amorphous HfO₂ bearing 6.7 OH groups per square nanometer, Cl atom (bonded to Nb; Cl-Nb 2.32 Å; one of 3 alike) of intact adsorbed NbCl5, surface coverage 0.84 nm⁻² by HSE06 ΔSCF on r2SCAN+rVV10 geometries (remark: its lab check passed, but had no case like this; one small patch, and a learned potential made the glass; a bond of the surface opens) => Cl 2p3/2 binding energy (referenced to the vacuum level of the adsorbate-free surface, calibrated to one measured line) 202.83 eV
an extra Sr atom in amorphous sp²-bonded BN, mean over cells' lowest sites by DFT (r2SCAN) (remark: not checked against measurements; the glass is a bond-switching model; charge or spin leaves the guest in some cells; a charge between them is left out, as it didn't stay on the guest) => charge-state transition level (+2/0) referenced to the VBM 1.36 eV
splitting of surface-bound SiH₂I₂ into adsorbed SiH₂I and one iodine adatom on the silicon-terminated (110) face of Mo₃Si precovered with 17.0 oxygen atoms per square nanometer, 1.35 nm² of surface per periodic cell by r2SCAN+rVV10//rev-vdW-DF2 (remark: the same calculation in rev-vdW-DF2 missed its lab check on clean surfaces' barriers; the layer has a lower arrangement that the search missed; the surface itself rearranges; counts from the reactant's rearranged layer; the top may be too high, as its layer is in a higher form than the reactant's; the search may have missed a lower arrangement of the layer; may include a further rebuilding of the surface; only an estimate, as no saddle converged; it binds differently on the clean surface) => transition-state energy relative to that on the clean surface, both referenced to the gas phase 1.46 eV
monoclinic zirconia, interstitial oxygen, spin-polarized, total moment 1 μB at charge state +1 and 0 μB at charge state 0 by DFT (r2SCAN) (remark: one charge is never the lowest (negative U)) => ΔQ (+1/0) 5.64 amu^½ Å, maximum atomic displacement between charge states +1 and 0 0.85 Å
cleavage of the Ga–As bond by HF in water for the Ga(OH)₂(H₂O)-AsH₂ cluster model of GaAs, with 2 extra explicit water molecules and 1 M etchant, route where the new group first attaches to the metal by r2SCAN-D4/SMD//B3LYP-D4 (remark: this method missed its lab check; the change with temperature is unreliable; the metal has fewer neighbors than in many solids, so may react far more easily than its film; the metal may hold too few waters; ωB97M-V's barriers on metals are below measured ones) => log10 of the Eyring rate constant per bond (s⁻¹) at 80 °C and 1 M etchant 3.0
wurtzite GaN with Mg on 16.7% of the cation sites and Si on 16.7% of the cation sites, (0001) film at 0% biaxial strain, one quasi-random Ga32Mg8Si8N48 cell, uniform polarization reversal through the layered hexagonal structure by DFT (LDA) (remark: not checked against measurements) => ferroelectric switching barrier 517.3 meV per formula unit, total energy change on polarization reversal with the dopant configuration frozen 2.7 meV per formula unit, c-axis spontaneous polarization, half the polarization change on switching 136.7 μC/cm2
bare wurtzite ZnO(10-10), ordered monolayer of the amine C12H27N (R-NH2 → RNH2*, R = dodecyl), 2.98 × 10¹⁴ molecules/cm², 1 per cell by rev-vdW-DF2 (remark: this kind of calculation missed its lab check; such changes were mostly too negative) => change in work function after coating, taken as the vacuum-level step with band bending neglected -2.04 eV
Zn₄SeS₃ (P-43m, #215), nickel dopant on a zinc site, alloy with ordered site occupancies by DFT (r2SCAN) => nearest-neighbour Ni–S distance, charge state +1 2.26 Å, off-centre displacement of the Ni atom at charge +1 0.01 Å, nearest-neighbour Ni–S distance, charge state 0 2.28 Å, off-centre displacement of the Ni atom at charge 0 0.15 Å, nearest-neighbour Ni–S distance, charge state -1 2.27 Å, off-centre displacement of the Ni atom at charge -1 0.13 Å
alpha-alumina, chlorine dopant on an oxygen site next to a chlorine dopant on an oxygen site, charge +1, spin 1/2, about C1 symmetry, nucleus: Cl with 3 Al at 2.13 to 2.28 Å, part of the defect, 2.86 Å from the atom with the most spin by DD-PBE0 on HSE06 geometries (remark: this charge is never the stable one) => ³⁵Cl quadrupole coupling constant -17.6 MHz, ∫(ρ↑ − ρ↓) dV over the atom's Voronoi cell 0.000 electrons
gallium nitride (GaN), calcium dopant on a gallium site next to an aluminum dopant on a gallium site, charge 0, spin 1/2, about C1 symmetry, nucleus: N with 4 Ga at 1.92 to 1.96 Å, 2.89 Å from the atom with the most spin by hybrid DFT (HSE06) => local p-channel spin population (PAW-sphere projection) 0.045 electrons
C dangling bond (backed by three Si, a C adatom over a second-layer C) with added H near the interface of nitrided SiO2 on the polar faces of 4H-SiC, 0.4 Å from interface 1 on the nitrided amorphous SiO₂ side, Si face (0001) of 4H-SiC by hybrid DFT (HSE06) (remark: one site in one model; a lower structure may be missing; the defect moves or rebonds away from this site; a nearby site is lower; a lower state of another sort isn't counted; this method missed its lab check) => trap energy E_T − E_V for the +2/+1 transition, with E_V of 4H-SiC 0.09 eV
Sr-doped polar orthorhombic Hf₀.₅Zr₀.₅O₂ (Pca2₁) with Sr on 3.12% of cation sites and charge-compensating vacancies on 1.56% of O sites, (001) film, in-plane biaxial strain -2%, a single quasi-random Zr₁₆Hf₁₅SrO₆₃ configuration, best (lowest) unconstrained path found for reversing P in 32 f.u. by r2SCAN+rVV10 (remark: not checked against measurements) => ferroelectric switching barrier 29.1 meV per formula unit
zirconium diboride (ZrB₂) (P6/mmm, #191), rhodium dopant on a boron site, chemical-potential range limited by precipitation of the pure elements or by vacancies forming spontaneously, without other compounds as competing phases by PBEsol on r2SCAN geometries (remark: not checked against measurements; may not be converged with the cell's size) => Rh impurity formation energy in the Zr-rich limit, referenced to bulk Rh 2.69 eV, Rh impurity formation energy in the B-rich limit, referenced to bulk Rh 4.31 eV
hydroxyl-covered (0001) face of hexagonal La₂O₃ with an areal density of 10.0 OH nm⁻², reaction O-H* + AlMe3 → O-AlMe2* + CH4 (first ligand exchange), cell cross-section 1.20 nm² parallel to the surface by r2SCAN+rVV10 (remark: not checked against measurements) => adsorption energy of the reactant before it reacts (negative values mean binding) -2.32 eV
HZO (HfZrO₄) (Pc, #7), missing oxygen atom next to a magnesium dopant on a hafnium site, ordered alloy, ground-state structure in each charge state by hybrid DFT (HSE06) (remark: not checked against measurements) => minimum principal component of the elastic dipole tensor for q = 0 (positive = expansive) -5.6 eV, second-largest principal component of the elastic dipole tensor for charge state 0 (positive if the defect expands the lattice) 2.2 eV, P_1 in the 0 charge state (elastic dipole principal values ordered P_1 ≥ P_2 ≥ P_3, positive for dilatation of the crystal) 4.9 eV
beta-Ga2O3 (C2/m), Cr on Ga's site, octahedral Ga site, neutral, 3 unpaired electrons by r2SCAN + T-matrix (remark: not checked against measurements; leaves out scattering by the defect's spin or reorientation) => lowest phonon scattering resonance frequency (sharp or broad) from phase-shift analysis 5.3 THz